Formula & System & Theory & Remark & Result \\
\hline
pristine (111) facet of Ir & ordered monolayer of the phosphonic acid C11H26NO3P (R-PO(OH)2 → RPO3H* + ½ H2, R = 11-aminoundecyl), 4.49 molecules per nm², 2 per cell & r2SCAN+rVV10 on rev-vdW-DF2 geometries & not checked against measurements; a thicker slab probably binds a little more strongly & average reaction energy per adsorbate (uncoated surface and gas as reference, negative = favourable) -2.45 eV \\
pristine (111) facet of Ni & ordered monolayer of the carboxylic acid C12H24O3 (R-COOH → RCOO* + ½ H2, R = 11-hydroxyundecyl), 3.85 molecules per nm², 1 per cell & rev-vdW-DF2 & not checked against measurements & average reaction energy per adsorbate (uncoated surface and gas as reference, negative = favourable) -1.81 eV; ΔE$_{rxn}$ per unit area (vs uncoated surface + gas, negative if exothermic) -7.0 eV/nm²; work function of the bare surface 5.37 eV \\